DFT results

| Formula | System | Method | Remark | Result |
|---|---|---|---|---|
| a-Si$_{3}$N$_{4}$ with an areal density of 4.3 per nm² for NH$_{2}$ and 4.3 per nm² for NH | reaction N-H* + Mo(NMe2)4 → N-Mo(NMe2)3* + HNMe2 (Mo(NMe2)4 = tetrakis(dimethylamido)molybdenum) at a full inhibitor layer of acetic acid (bound by AcOH + NH2* → C2H3O2* + NH3; 4.3 per nm²), in-plane cell area 1.16 nm², pressure of the gas 10 Pa | transition-state theory on r2SCAN+rVV10 | not checked against measurements; its edge-sharing tetrahedra may be unusually reactive; its electronic state is in doubt; one patch of a glass that a learned potential made; the slab has a lower form; with estimated vibrations | log10 of the net turnover frequency in s⁻¹ at 150 °C, neglecting competing reactions -16.6; log10 of the net turnover frequency in s⁻¹ at 250 °C, neglecting competing reactions -14.0; log10 of the net turnover frequency in s⁻¹ at 350 °C, neglecting competing reactions -12.2 |
| clean Co(0001) | reaction Ru(tmm)(CO)3 → Ru(tmm)(CO)2* + CO* (Ru(tmm)(CO)3 = tricarbonyl(trimethylenemethane)ruthenium) at a full inhibitor layer of acetylacetone (enol) (bound by Hacac → C5H7O2* + ½ H2; 2.7 per nm²), less one molecule per cell,, in-plane cell area 1.47 nm², pressure of the gas 10 Pa | transition-state theory on r2SCAN+rVV10 | not checked against measurements; a higher saddle may lie on the way; from a constrained structure, not a true saddle; the product can fall back, so it assumes a further step that takes 1 s; with estimated vibrations | log10 of the net turnover frequency in s⁻¹ at 150 °C, neglecting competing reactions -3.9; log10 of the net turnover frequency in s⁻¹ at 250 °C, neglecting competing reactions -3.4; log10 of the net turnover frequency in s⁻¹ at 350 °C, neglecting competing reactions -3.0 |
| amorphous Al2O3 with 7.2 OH per nm² | reaction Mo(cht)(CO)3 → Mo(cht)(CO)2* + CO (Mo(cht)(CO)3 = tricarbonyl(cycloheptatriene)molybdenum) at a full inhibitor layer of (dimethylamino)trimethylsilane (bound by SiMe3(NMe2) + H* → SiC3H9* + C2H7N; 2.7 per nm²), 1.11 nm² cell, gas at 10 Pa | transition-state theory on r2SCAN+rVV10 | not checked against measurements; a spectator ligand has slipped on or left its metal; one patch of a glass that a learned potential made; the slab has a lower form; with estimated vibrations | log10 of the net turnover frequency in s⁻¹ at 150 °C, neglecting competing reactions -21.4; log10 of the net turnover frequency in s⁻¹ at 250 °C, neglecting competing reactions -17.7; log10 of the net turnover frequency in s⁻¹ at 350 °C, neglecting competing reactions -15.2 |
| clean Mo(110) | reaction MoO2Cl2 → MoO2Cl* + Cl* at a full inhibitor layer of pivalic acid (bound by tBuCOOH → C5H9O* + O* + ½ H2; 2.6 per nm²), in-plane cell area 1.54 nm², pressure of the gas 10 Pa | transition-state theory on rev-vdW-DF2//r2SCAN+rVV10 | not checked against measurements; from a constrained structure, not a true saddle; the product can fall back, so it assumes a further step that takes 1 s; the top may be a constrained point on the way into the layer; with estimated vibrations | log10 of the net turnover frequency in s⁻¹ at 250 °C, neglecting competing reactions -5.5; log10 of the net turnover frequency in s⁻¹ at 400 °C, neglecting competing reactions -7.5; log10 of the net turnover frequency in s⁻¹ at 550 °C, neglecting competing reactions -8.7 |
| chlorine-passivated Si$_{0.5}$Ge$_{0.5}$(100)-(2×1) surface with a single Cl on every dimer atom | reaction SiH4 → SiH3* + H* (opening one of the surface's Si-Ge bonds), in-plane cell area 1.22 nm², pressure of the gas 10 Pa | transition-state theory on rev-vdW-DF2//r2SCAN+rVV10 | this method missed its lab check on sticking probabilities; one random arrangement of the alloy; the product can fall back, so it assumes a further step that takes 1 s; with estimated vibrations | log10 of the net turnover frequency in s⁻¹ at 150 °C, neglecting competing reactions -19.3; log10 of the net turnover frequency in s⁻¹ at 250 °C, neglecting competing reactions -16.6; log10 of the net turnover frequency in s⁻¹ at 350 °C, neglecting competing reactions -15.9; log10 of the net turnover frequency in s⁻¹ at 450 °C, neglecting competing reactions -15.3 |
| amorphous TiO2 with 4.1 OH per nm² | reaction [C6H6N]* + MoO2Cl2 → Cl* + [C6H6N]MoO2Cl at a full inhibitor layer of aniline (bound by aniline + OH* → C6H6N* + H2O; 2.7 per nm²), 1.46 nm² cell, gas at 10 Pa | transition-state theory on HSE06-D3(BJ)//r2SCAN+rVV10 | not checked against measurements; an unconfirmed saddle; one patch of a glass that a learned potential made; with estimated vibrations | log10 of the net turnover frequency in s⁻¹ at 250 °C, neglecting competing reactions 3.3; log10 of the net turnover frequency in s⁻¹ at 400 °C, neglecting competing reactions 4.0; log10 of the net turnover frequency in s⁻¹ at 550 °C, neglecting competing reactions 3.7 |
| SiOCH, modeled as methylated amorphous SiO$_{2}$ with 2.8 Si-CH$_{3}$ and 1.4 OH per nm² | reaction O-H* + Mo(NMe2)4 → O-Mo(NMe2)3* + HNMe2 (Mo(NMe2)4 = tetrakis(dimethylamido)molybdenum), in-plane cell area 1.45 nm², pressure of the gas 10 Pa | transition-state theory on rev-vdW-DF2//r2SCAN+rVV10 | this method missed its lab check on sticking probabilities; its electronic state is in doubt; one patch of a glass that a learned potential made; the slab may have a lower form | log10 of the net turnover frequency in s⁻¹ at 150 °C, neglecting competing reactions 4.2; log10 of the net turnover frequency in s⁻¹ at 250 °C, neglecting competing reactions 3.9; log10 of the net turnover frequency in s⁻¹ at 350 °C, neglecting competing reactions 3.2; log10 of the net turnover frequency in s⁻¹ at 450 °C, neglecting competing reactions 2.5 |
| clean Cu(111) | reaction CoCp2 → C10H9Co* + H* (by C-H scission; CoCp2 = bis(cyclopentadienyl)cobalt) at a full inhibitor layer of acetic acid (bound by AcOH → C2H3O2* + ½ H2; 6.7 per nm²), less one molecule per cell,, in-plane cell area 1.48 nm², pressure of the gas 10 Pa | transition-state theory on optB88-vdW//r2SCAN+rVV10 | not checked against measurements; assumes that the H is carried off; the inhibitors move aside, over an unknown barrier; with estimated vibrations | log10 of the net turnover frequency in s⁻¹ at 150 °C, neglecting competing reactions -15.3; log10 of the net turnover frequency in s⁻¹ at 250 °C, neglecting competing reactions -12.6; log10 of the net turnover frequency in s⁻¹ at 350 °C, neglecting competing reactions -10.8 |
| hydroxylated m-ZrO$_{2}$(-111) with 4.5 bridging OH/nm² | reaction O-H* + Hf(NMe2)4 → O-Hf(NMe2)3* + HNMe2 (Hf(NMe2)4 = tetrakis(dimethylamido)hafnium) at a full inhibitor layer of (dimethylamino)trimethylsilane (bound by SiMe3(NMe2) + H* → SiC3H9* + C2H7N; 3.0 per nm²), less one molecule per cell,, in-plane cell area 1.33 nm², pressure of the gas 10 Pa | transition-state theory on optB88-vdW//r2SCAN+rVV10 | not checked against measurements; with estimated vibrations | log10 of the net turnover frequency in s⁻¹ at 150 °C, neglecting competing reactions -0.5; log10 of the net turnover frequency in s⁻¹ at 250 °C, neglecting competing reactions -1.6; log10 of the net turnover frequency in s⁻¹ at 350 °C, neglecting competing reactions -2.3 |
| clean W(110) | reaction Mo(NtBu)2(NMe2)2 → Mo(NtBu)(NMe2)2* + NtBu* (Mo(NtBu)2(NMe2)2 = bis(tert-butylimido)bis(dimethylamido)molybdenum) at a full inhibitor layer of ethanol (bound by EtOH → C2H5O* + ½ H2; 6.7 per nm²), in-plane cell area 1.48 nm², pressure of the gas 10 Pa | transition-state theory on optB88-vdW//r2SCAN+rVV10 | not checked against measurements; a structure isn't fully relaxed; from a constrained structure, not a true saddle; its electronic state is in doubt; the final products' energy is unknown; the inhibitors move aside, over an unknown barrier; with estimated vibrations | log10 of the net turnover frequency in s⁻¹ at 150 °C, neglecting competing reactions -84.6; log10 of the net turnover frequency in s⁻¹ at 250 °C, neglecting competing reactions -69.7; log10 of the net turnover frequency in s⁻¹ at 350 °C, neglecting competing reactions -59.5 |
| clean Ru(0001) | reaction Ti(NMe2)4 → C8H23N4Ti* + H* (by C-H scission; Ti(NMe2)4 = tetrakis(dimethylamido)titanium) at a full inhibitor layer of acetic acid (bound by AcOH → C2H3O2* + ½ H2; 7.6 per nm²), in-plane cell area 1.57 nm², pressure of the gas 10 Pa | transition-state theory on optB88-vdW//r2SCAN+rVV10 | not checked against measurements; from a constrained structure, not a true saddle; the final products' energy is unknown; the inhibitors move aside, over an unknown barrier; with estimated vibrations | log10 of the net turnover frequency in s⁻¹ at 150 °C, neglecting competing reactions -48.6; log10 of the net turnover frequency in s⁻¹ at 250 °C, neglecting competing reactions -40.6; log10 of the net turnover frequency in s⁻¹ at 350 °C, neglecting competing reactions -35.2 |
| TiN(100) (clean surface) | reaction [CH3O]* + Ru(EtCp)(dmpd) → dmpd* + [CH3O]Ru(EtCp) (Ru(EtCp)(dmpd) = (2,4-dimethylpentadienyl)(ethylcyclopentadienyl)ruthenium) at a full inhibitor layer of trimethoxy(propyl)silane (bound by Si(nPr)(OMe)3 → SiC5H13O2* + CH3O*; 1.7 per nm²), in-plane cell area 1.78 nm², pressure of the gas 10 Pa | transition-state theory on optB88-vdW//r2SCAN+rVV10 | not checked against measurements; from a constrained structure, not a true saddle; its electronic state is in doubt; the final products' energy is unknown; with estimated vibrations | log10 of the net turnover frequency in s⁻¹ at 150 °C, neglecting competing reactions -53.5; log10 of the net turnover frequency in s⁻¹ at 250 °C, neglecting competing reactions -43.6; log10 of the net turnover frequency in s⁻¹ at 350 °C, neglecting competing reactions -36.8 |
| native copper oxide modeled as Cu$_{2}$O(100) with 5.6 bridging OH nm⁻² | reaction [C4H12NSi]* + Ru(tmm)(CO)3 → [C4H12NSi]Ru(tmm)(CO)2* + CO (Ru(tmm)(CO)3 = tricarbonyl(trimethylenemethane)ruthenium) at a full inhibitor layer of bis(dimethylamino)dimethylsilane (bound by SiMe2(NMe2)2 + H* → SiC4H12N* + C2H7N; 1.4 per nm²), in-plane cell area 1.43 nm², pressure of the gas 10 Pa | transition-state theory on HSE06-D3(BJ)//r2SCAN+rVV10 | not checked against measurements; an unconfirmed saddle; with estimated vibrations | log10 of the net turnover frequency in s⁻¹ at 150 °C, neglecting competing reactions -20.6; log10 of the net turnover frequency in s⁻¹ at 250 °C, neglecting competing reactions -17.0; log10 of the net turnover frequency in s⁻¹ at 350 °C, neglecting competing reactions -14.4 |
| amorphous Ta$_{2}$O$_{5}$ with 4.7 OH/nm² | reaction O-[C5H13O2Si]* + MoO2Cl2 → O-MoOCl2(O[C5H13O2Si])* at a full inhibitor layer of trimethoxy(propyl)silane (bound by Si(nPr)(OMe)3 + H* → SiC5H13O2* + CH4O; 1.6 per nm²), in-plane cell area 1.27 nm², pressure of the gas 10 Pa | transition-state theory on r2SCAN+rVV10 | not checked against measurements; one patch of a glass that a learned potential made; the product can fall back, so it assumes a further step that takes 1 s; the slab has a lower form; with estimated vibrations | log10 of the net turnover frequency in s⁻¹ at 250 °C, neglecting competing reactions -7.6; log10 of the net turnover frequency in s⁻¹ at 400 °C, neglecting competing reactions -9.0; log10 of the net turnover frequency in s⁻¹ at 550 °C, neglecting competing reactions -9.8 |
| clean, unfunctionalized surface of amorphous HfO$_{2}$ | reaction SiMe3(NMe2) → SiMe3* + NMe2* (SiMe3(NMe2) = (dimethylamino)trimethylsilane), in-plane cell area 1.19 nm², pressure of the gas 10 Pa | transition-state theory on rev-vdW-DF2//r2SCAN+rVV10 | this method missed its lab check on sticking probabilities; a lower path may exist; one patch of a glass that a learned potential made | log10 of the net turnover frequency in s⁻¹ at 150 °C, neglecting competing reactions 0.8; log10 of the net turnover frequency in s⁻¹ at 250 °C, neglecting competing reactions 1.5; log10 of the net turnover frequency in s⁻¹ at 350 °C, neglecting competing reactions 0.7; log10 of the net turnover frequency in s⁻¹ at 450 °C, neglecting competing reactions 0.1 |
| bare C54-TiSi2(001) | reaction butanal → C4H7O* + H* (by C-H scission), 1.57 nm² cell, gas at 10 Pa | transition-state theory on r2SCAN+rVV10 | this method missed its lab check on sticking probabilities; assumes that the H is carried off; other bonds change too; the adsorbed molecule has a nearly broken bond; the slab has a lower form | log10 of the net turnover frequency in s⁻¹ at 150 °C, neglecting competing reactions 4.1; log10 of the net turnover frequency in s⁻¹ at 250 °C, neglecting competing reactions 4.4; log10 of the net turnover frequency in s⁻¹ at 350 °C, neglecting competing reactions 4.4; log10 of the net turnover frequency in s⁻¹ at 450 °C, neglecting competing reactions 4.4 |